Q: What does DD-PBE0 on HSE06 geometries give for a substitutional W impurity at the Hf site in monoclinic HfO2 [P21/c, No. 14] (charge -1, spin 3/2, about C1 symmetry, nucleus: Hf with 7 O at 2.02 to 2.26 Å, 3.35 Å from the atom with the most spin)?
A: The net spin on the atom (in its Voronoi cell) is 0.013 electrons.

Q: What does HSE06 on r²SCAN geometries give for an In atom (bonded to 4 O; 3.98 Å from the defect) at an O vacancy (charge 0; the missing O was bonded to 2 Ga and 1 Zn; nearest metals Zn at 1.5 Å, Ga at 1.5 Å, Ga at 2.6 Å, In at 3.3 Å and In at 3.8 Å) in amorphous InGaZnO4 of low density (5.24 g/cm³) (remark: such values missed their lab check, which had only other elements; a learned potential made the glass; includes a lasting rearrangement of the glass)?
A: The quadrupole coupling C_Q of ¹¹⁵In is 359 MHz.